Computed values

At the r²SCAN level, CdIn2Se2S2 [F-43m] shows a bulk elastic modulus of 66 GPa.
According to r²SCAN, NaTi3W2N6 [R-3m] has a bulk elastic modulus of 247 GPa.
According to r2SCAN+rVV10, Sc2OsSi [F-43m] has a bulk elastic modulus of 159 GPa.
According to r2SCAN+rVV10, Ca4Cd2As2Te3 [P-3m1] has a bulk elastic modulus of 48 GPa.
According to r²SCAN, Li2NiAl [F-43m] has a bulk elastic modulus of 70 GPa.
At the r2SCAN+U level, Cu2NiMn3O8 [Cm] shows a bulk elastic modulus of 168 GPa.
At the r2SCAN+rVV10 level, Sr5Ag2Bi5 [C2/m] shows a bulk elastic modulus of 38 GPa.
According to r²SCAN, Ag4Cd2Al3 [P63/mmc] has a bulk elastic modulus of 92 GPa.